DFT (r2SCAN) run on Al substituting for Ni at the Σ7 (321)[-111] symmetric tilt grain boundary in CsCl-type NiAl, substituting on the most compressed Ni site, one antisite atom per 0.92 nm² (remark: not checked against measurements) finished: E_seg vs. substitutional solute in bulk NiAl (E_seg < 0: segregation favored) = 0.15 eV